{"compound": "zinc-blende ZnS", "space_group": "F-43m", "system": "P migration by the interstitial mechanism, path: the lowest for long-range travel, charge -1", "method": "HSE06", "remark": "a rival form or path lies close; not checked against measurements", "lowest eigenvalue of the saddle-point elastic dipole tensor relative to the orientation-averaged ground state (positive for lattice expansion) [eV]": -4.9, "ΔP_2 (ΔP_1 ≤ ΔP_2 ≤ ΔP_3), principal values of the saddle-point elastic dipole minus the orientation-averaged ground-state dipole, positive = expansive [eV]": 1.6, "largest principal value of the saddle-point elastic dipole tensor relative to the orientationally averaged ground-state dipole tensor (positive for lattice expansion) [eV]": 4.2}
{"compound": "wurtzite zinc oxide", "system": "K interstitial migration, path: the lowest for long-range travel within one plane, charge +1", "method": "HSE06", "remark": "a rival form or path lies close; not checked against measurements", "lowest eigenvalue of the saddle-point elastic dipole tensor relative to the orientation-averaged ground state (positive for lattice expansion) [eV]": 1.7, "ΔP_2 (ΔP_1 ≤ ΔP_2 ≤ ΔP_3), principal values of the saddle-point elastic dipole minus the orientation-averaged ground-state dipole, positive = expansive [eV]": 5.3, "largest principal value of the saddle-point elastic dipole tensor relative to the orientationally averaged ground-state dipole tensor (positive for lattice expansion) [eV]": 6.1}
{"compound": "m-zirconia", "system": "As interstitial migration, path: the lowest for long-range travel within one plane, charge -1", "method": "HSE06", "remark": "not checked against measurements", "lowest eigenvalue of the saddle-point elastic dipole tensor relative to the orientation-averaged ground state (positive for lattice expansion) [eV]": 3.4, "ΔP_2 (ΔP_1 ≤ ΔP_2 ≤ ΔP_3), principal values of the saddle-point elastic dipole minus the orientation-averaged ground-state dipole, positive = expansive [eV]": 14.7, "largest principal value of the saddle-point elastic dipole tensor relative to the orientationally averaged ground-state dipole tensor (positive for lattice expansion) [eV]": 34.2}
{"compound": "wurtzite aluminum nitride", "space_group": "P63mc", "system": "K interstitial migration, path: the lowest for long-range travel within one plane, charge +1", "method": "r2SCAN", "remark": "depends on the cell's size; a rival form or path lies close; not checked against measurements", "lowest eigenvalue of the saddle-point elastic dipole tensor relative to the orientation-averaged ground state (positive for lattice expansion) [eV]": -5.3, "ΔP_2 (ΔP_1 ≤ ΔP_2 ≤ ΔP_3), principal values of the saddle-point elastic dipole minus the orientation-averaged ground-state dipole, positive = expansive [eV]": 11.5, "largest principal value of the saddle-point elastic dipole tensor relative to the orientationally averaged ground-state dipole tensor (positive for lattice expansion) [eV]": 13.1}
{"compound": "sapphire (alumina)", "system": "Be–vacancy pair moving on the Al sublattice, path: the lowest for long-range travel within one plane, charge -4", "method": "PBEsol", "remark": "the pair may not be bound; a rival form or path lies close; not checked against measurements", "lowest eigenvalue of the saddle-point elastic dipole tensor relative to the orientation-averaged ground state (positive for lattice expansion) [eV]": -2.0, "ΔP_2 (ΔP_1 ≤ ΔP_2 ≤ ΔP_3), principal values of the saddle-point elastic dipole minus the orientation-averaged ground-state dipole, positive = expansive [eV]": 7.9, "largest principal value of the saddle-point elastic dipole tensor relative to the orientationally averaged ground-state dipole tensor (positive for lattice expansion) [eV]": 19.0}
{"compound": "silicon-I", "system": "Ag interstitial migration, path: the lowest for long-range travel, charge +1", "method": "r2SCAN", "remark": "this method missed its lab check", "lowest eigenvalue of the saddle-point elastic dipole tensor relative to the orientation-averaged ground state (positive for lattice expansion) [eV]": -1.2, "ΔP_2 (ΔP_1 ≤ ΔP_2 ≤ ΔP_3), principal values of the saddle-point elastic dipole minus the orientation-averaged ground-state dipole, positive = expansive [eV]": 3.9, "largest principal value of the saddle-point elastic dipole tensor relative to the orientationally averaged ground-state dipole tensor (positive for lattice expansion) [eV]": 3.9}
{"compound": "β-Ga2O3", "space_group": "C2/m", "system": "Pt migration by the interstitial mechanism, path: the lowest for long-range travel along one line, charge +2", "method": "HSE06", "remark": "a rival form or path lies close; not checked against measurements", "lowest eigenvalue of the saddle-point elastic dipole tensor relative to the orientation-averaged ground state (positive for lattice expansion) [eV]": -8.2, "ΔP_2 (ΔP_1 ≤ ΔP_2 ≤ ΔP_3), principal values of the saddle-point elastic dipole minus the orientation-averaged ground-state dipole, positive = expansive [eV]": 3.0, "largest principal value of the saddle-point elastic dipole tensor relative to the orientationally averaged ground-state dipole tensor (positive for lattice expansion) [eV]": 8.0}
{"compound": "MnP-type nickel monosilicide", "system": "Ru–vacancy pair moving on the Ni sublattice, path: the lowest for long-range travel along one line", "method": "PBEsol", "remark": "a rival form or path lies close; not checked against measurements", "lowest eigenvalue of the saddle-point elastic dipole tensor relative to the orientation-averaged ground state (positive for lattice expansion) [eV]": 0.1, "ΔP_2 (ΔP_1 ≤ ΔP_2 ≤ ΔP_3), principal values of the saddle-point elastic dipole minus the orientation-averaged ground-state dipole, positive = expansive [eV]": 2.8, "largest principal value of the saddle-point elastic dipole tensor relative to the orientationally averaged ground-state dipole tensor (positive for lattice expansion) [eV]": 6.0}